Computed values

compound  space group  theory  calculated minimum direct band gap [eV]
AgC4N3  Ima2  LDA  3.321